C40 TaGe2 | DFT-PBE (remark: doubtful: it includes the strain energy of another functional's geometry) | ΔH_f: -0.2 eV per atom
PbCd5Se5Te (Cm) | SCAN (remark: doubtful: it includes the strain energy of another functional's geometry) | ΔH_f: -0.6 eV per atom
ordered Ba0.75Sr0.25 (Fm-3m) | PET-OMAD-S (machine-learned potential) | ΔH_f: 0.0 eV per atom
ScNbO4 (Pc) | DFT-PBE | ΔH_f: -3.0 eV per atom
ordered Ta2Mo0.5W0.5CN2 (Cm) | DFT-PBEsol | ΔH_f: -0.8 eV per atom
K5CuSb2 (R-3m) | SevenNet-0 (machine-learned potential) | ΔH_f: -0.4 eV per atom
10H-PbI2, two-dimensional structure, 1 layer thick | r2SCAN+D3(BJ) | ΔH_f: -0.9 eV per atom
Zr3TaSe8 (P2/m) | optB86b-vdW (remark: doubtful: it includes the strain energy of another functional's geometry) | ΔH_f: -1.2 eV per atom
Al4AsP3 (Cm) | DFT-r2SCAN (remark: doubtful: it includes the strain energy of another functional's geometry) | ΔH_f: -0.7 eV per atom
matlockite-type BaFI | RPBE (remark: doubtful: it includes the strain energy of another functional's geometry) | ΔH_f: -2.8 eV per atom
Ti6GaAl5 (C2/m) | PET-MAD-S 1.6 (machine-learned potential) | ΔH_f: -0.5 eV per atom
GaYO3 (R-3c) | DFT-r2SCAN | ΔH_f: -2.9 eV per atom
InGa3PBiSb2 (Cm) | PW91 (remark: doubtful: it includes the strain energy of another functional's geometry) | ΔH_f: -0.1 eV per atom
GaAlSbAs (Cm) | PW91 (remark: doubtful: it includes the strain energy of another functional's geometry) | ΔH_f: -0.3 eV per atom
YAl3N4 (Pmmm) | PET-OMAD-S (machine-learned potential) | ΔH_f: -1.3 eV per atom
ZrB12 (Fm-3m) | DFT-PBEsol | ΔH_f: -0.2 eV per atom
Li2GeS3 (Cc) | PET-MAD-S 1.6 (machine-learned potential) | ΔH_f: -1.1 eV per atom
Na4Ag2SbAs (Amm2) | DFT-r2SCAN (remark: doubtful: it includes the strain energy of another functional's geometry) | ΔH_f: -0.5 eV per atom
BaSrTiSnO6 (Pmmm) | SevenNet-0+D3(BJ) (machine-learned potential) | ΔH_f: -2.8 eV per atom
In4B2AsP5 (Cm) | DFT-PBEsol | ΔH_f: -0.1 eV per atom
ordered Na0.5Li0.5AlSe2 (C222_1) | PET-OMAD-S (machine-learned potential) | ΔH_f: -1.0 eV per atom
MoSeTe (R3m), sheet, 1 layer | DFT (LDA) (remark: doubtful: it includes the strain energy of another functional's geometry) | ΔH_f: -0.4 eV per atom
Al8C3SiGe2 (Cm) | DFT-PBE | ΔH_f: 0.1 eV per atom
Ir2SbAsS2 (P2_1) | DFT-PBE (remark: doubtful: it includes the strain energy of another functional's geometry) | ΔH_f: -0.4 eV per atom